Computed values

1. Sn3Co4MnTi3Sb (P-43m, No. 215), double counting: fixed, bands: r2scan, kelvin: 600: r²SCAN+DMFT at 600 K with a fixed double counting, paramagnetic, with an assumed rate for phonons (remark: with mostly assumed scattering) DMFT-calculated specific electrical resistance at 600 K 343 micro-ohm cm, DFT+DMFT thermopower S(600 K) 50 uV/K
2. TaFe2Si (Fm-3m, No. 225), double counting: fixed, bands: r2scan, kelvin: 600: r²SCAN+DMFT at 600 K with a fixed double counting, paramagnetic, with an assumed rate for phonons DMFT-calculated specific electrical resistance at 600 K 257 micro-ohm cm
3. Fe7Te6 (Cmm2, No. 35), double counting: fixed, bands: r2scan, kelvin: 600: r²SCAN+DMFT at 600 K with a fixed double counting, paramagnetic, with an assumed rate for phonons DMFT-calculated specific electrical resistance at 600 K 406 micro-ohm cm, Seebeck coefficient S of the paramagnetic phase at T = 600 K from DMFT -14 uV/K
4. Sr2NiRh3O8 (R-3m), double counting: following, bands: r2scan, kelvin: 600: r²SCAN+DMFT at 600 K, paramagnetic, with an assumed rate for phonons (remark: with mostly assumed scattering) DMFT-calculated specific electrical resistance at 600 K 1253 micro-ohm cm, DFT+DMFT thermopower S(600 K) 55 uV/K